Calculated properties

When a tetragonal SrAu5Zn(100) slab (space group I-4m2, no. 119) (d_slab = 3.6 Å) is calculated with HSE06 hybrid DFT, the calculated E_gap is 0.0 eV. We ran HSE06 hybrid DFT on Ag2AlGaS4 (space group C2/m) and found that its calculated E_gap is 2.0 eV.